First-principles data

With HISS, we obtain for AgEu4As in Cmmm a total magnetic moment per atom of 4.98 μ_B/atom.
With hybrid DFT (HSE06), we obtain for GaMnGe in P4/nmm (+2.25% shear deformation between [110] and [001]) a total magnetic moment per atom of 1.27 μ_B/atom. Experiment gives unstrained GaMnGe (Cu2Sb type, P4/nmm) a saturation moment per atom of 0.553 μB.
Calculations on NiCN2 in P-6m2 with LDA+U yield a total magnetic moment per atom of 0.00 μ_B/atom.
Calculations on Ga2CrSe4 in P-3m1 with DFT (r2SCAN) yield a total magnetic moment per atom of 0.55 μ_B/atom.
Calculations on ZrVO4 in Pc with DFT-PBEsol yield a total magnetic moment per atom of 0.17 μ_B/atom.
With DFT (LDA), we obtain for 1T-vanadium diselenide (+2% [0001] uniaxial strain) a total magnetic moment per atom of 0.00 μ_B/atom.
With DFT (r2SCAN), we obtain for CoIrNi4Cu2 in I4/mmm a total magnetic moment per atom of 0.66 μ_B/atom.
Calculations on cuprous chromite in Cmcm (-1.5% [100] uniaxial strain) with DFT (LDA) yield a total magnetic moment per atom of 0.00 μ_B/atom.